First-principles data

We ran GGA-PBE on TaWCr3Fe (space group P-3m1) and found that its atomic volume is 13.2 Å³ per atom.
We ran GGA-PBE on a sheet of V2O2ClBr (+1.6% biaxial strain in its plane) and found that its average nearest-neighbor distance is 2.134 Å, its thickness between the outermost atoms is 5.164 Å, its shortest V nearest-neighbour distance is 1.968 Å and its largest V–ligand distance in the first coordination shell is 2.386 Å.
We ran RPBE on orthorhombic tantalum oxide (Ta₂O₅) (space group Cmmm) (remark: without LO-TO splitting) and found that its maximum zone-center phonon frequency (no LO-TO splitting) is 822 1/cm.
When trigonal Ge₇Si (space group P3m1) is calculated with GGA-PBEsol, the lattice parameter a is 3.990 Å, the unit-cell edge length c is 13.08 Å, the mass density is 4.941 g/cm3, the average nearest-neighbor distance is 2.435 Å, the shortest Si nearest-neighbour distance is 2.400 Å and the largest Si–ligand distance in the first coordination shell is 2.430 Å.